TlTaF8 in P-1 by r2SCAN+rVV10 -> bulk modulus 12 GPa
CoTa3S6 in P6322 by r2SCAN meta-GGA -> bulk modulus 91 GPa
Li2Si2O5 in P2/c by r2SCAN meta-GGA -> bulk modulus 73 GPa
W2Se3S in P63/mmc by r2SCAN+rVV10 -> bulk modulus 53 GPa
KPb5GaO12 in C2/m by r2SCAN+rVV10 -> bulk modulus 75 GPa
Mg2SeS in Pnma by r2SCAN meta-GGA -> bulk modulus 46 GPa
quadruple perovskite YCu3Fe4O12 in Im-3 by r2SCAN+U -> bulk modulus 211 GPa
LiLa2CoO6 in R-3 by r2SCAN meta-GGA -> bulk modulus 133 GPa